{"formula": "chalcopyrite BeSiN2", "sg": "I-42d", "case": "(110) surface, 10.1 Å film", "xc": "rSCAN", "CBM depth below vacuum [eV]": 3.54}
{"formula": "Cd₃Hg₃S₃TeSe₂", "sg": "P31m", "xc": "PET-OMAD-S+D3(BJ) (machine-learned potential)", "volume [Å^3/atom]": 26.7}
{"formula": "C", "case": "N substituting for C in a sheet, 1 in 32", "xc": "DFT (PBEsol)", "remark": "doubtful: the moment doesn't fit the electron count, so bands are partly filled on this k-mesh", "total magnetization of the cell [μB]": 0.556, "highest spin moment of any atom [μB]": 0.061}
{"formula": "Ge3N4", "sg": "I-43d", "case": "C substituting for N, 3.12% C", "xc": "DFT-LDA", "computed E_gap (HOMO-LUMO) [eV]": 0.716}
{"formula": "ordered Sn₀.₁₂₅Si₀.₈₇₅C", "sg": "R3m", "case": "B atom occupying a C lattice site (site 7 of 8), 3.12% B", "xc": "DFT (PBE)", "remark": "doubtful", "total magnetization of the cell [μB]": 0.249, "highest spin moment of any atom [μB]": 0.035}
{"formula": "Ba2ZrSnO6", "sg": "Fm-3m", "xc": "DFT (PBE)", "volume [Å^3/atom]": 14.9}
{"formula": "GaZnAlO₄ (gallium zinc aluminum oxide)", "sg": "R3m", "case": "neutral Ga-on-Al antisite, 28-atom cell", "xc": "DFT (PBEsol)", "average outward movement of the atoms coordinating the defect site [Å]": 0.052, "maximum atomic displacement in the host lattice [Å]": 0.057}
{"formula": "HfTiSi₃Ge", "sg": "Cm", "case": "neutral Ti monovacancy (site 2 of 2), 24-atom cell, from the pure elements", "xc": "BLYP", "remark": "doubtful: it includes the strain energy of another functional's geometry", "E_f [eV]": 1.98}
{"formula": "HfZrS₂Te₂", "case": "As atom occupying a S lattice site (next to 2 Hf and 1 Zr) in a sheet, 1 in 12", "xc": "DFT (r2SCAN)", "computed maximum bandgap in the neighbourhood of the Fermi energy [eV]": 0.255, "computed E_gap (HOMO-LUMO) [eV]": 0.000}
{"formula": "H₂CrO₂", "sg": "Cmc2₁", "case": "isolated sheet, 1 layer", "xc": "HSEsol", "remark": "not the ground state", "computed bandgap [eV]": 2.14}
{"formula": "GaAlNAs", "sg": "R3m", "xc": "DFT (PBE)", "mean density of states in a window of roughly ±0.2 eV centred on E_F [states/eV per atom]": 0.155, "average Fermi velocity [10⁵ m/s]": 4.792}
{"formula": "(11-20) ordered AlP₀.₆As₀.₄ surface", "sg": "R3m", "case": "5.9 Å film", "xc": "DFT (PBE)", "E_vac − E_VBM [eV]": 5.46}
{"formula": "(100) RuSeTe surface", "sg": "Pmn2₁", "case": "5.9 Å film", "xc": "DFT-LDA", "remark": "doubtful: it includes the strain energy of another functional's geometry", "γ_surf [J/m^2]": 1.53}
{"formula": "Al-Ru compound AlRu", "sg": "R-3m", "xc": "DFT (PBEsol)", "theoretical density [g cm⁻³]": 8.066, "⟨d_NN⟩ [Å]": 2.576, "average bond length from Al to its 8 closest atoms [Å]": 2.577, "measured": "AlRu (B2, Pm-3m): density = 7.95 g/cm³"}
{"formula": "ordered In₁.₅Al₀.₅O₃", "sg": "R3", "case": "neutral interstitial Li atom, 40-atom cell", "xc": "DFT (PBEsol)", "maximum atomic displacement in the host lattice [Å]": 0.331}
{"formula": "FeCl₃ (iron chloride)", "case": "isolated sheet", "xc": "DFT (PBEsol)", "remark": "not the ground state", "average two-dimensional elastic modulus E_2D [N/m]": 22.95, "highest spin moment of any atom [μB]": 3.799}
{"formula": "LaRh₃B (lanthanum rhodium boride)", "sg": "Pm-3m", "xc": "RPBE", "remark": "doubtful", "mean density of states in a window of roughly ±0.4 eV centred on E_F [states/eV per atom]": 0.543}
{"formula": "ordered Sn₀.₅Ge₀.₅O₂", "sg": "Cmmm", "case": "neutral Sn-on-Ge antisite, 24-atom cell", "xc": "DFT (PBEsol)", "average outward movement of the atoms coordinating the defect site [Å]": 0.108, "maximum atomic displacement in the host lattice [Å]": 0.129}
{"formula": "MgBeO₂ (magnesium beryllium oxide)", "sg": "Cm", "xc": "DFT (PBE)", "E_form [eV/atom]": -2.56}
{"formula": "HfSSe", "case": "neutral Se monovacancy in a sheet, 36-atom cell", "xc": "AM05", "computed maximum bandgap in the neighbourhood of the Fermi energy [eV]": 1.041, "computed E_gap (HOMO-LUMO) [eV]": 0.000}
{"formula": "CuZnS₂ (copper zinc sulfide)", "sg": "P3m1", "xc": "DFT (PBE)", "E_form [eV/atom]": -0.39}
{"formula": "(001) Na₄OBr₂ surface", "sg": "I4/mmm", "case": "21.8 Å film", "xc": "HSE06@PBE", "computed lowest direct band-gap energy E_dir [eV]": 3.765}
{"formula": "(010) In₅NP₃As surface", "sg": "Imm2", "case": "8.2 Å film", "xc": "DFT (r2SCAN)", "⟨d_NN⟩ [Å]": 2.423, "separation of the film's two opposite outermost atomic planes [Å]": 7.693, "minimum interatomic distance [Å]": 2.135}
{"formula": "EuGe2-type CaSi₂", "xc": "DFT (r2SCAN)", "mean density of states in a window of roughly ±0.4 eV centred on E_F [states/eV per atom]": 0.168}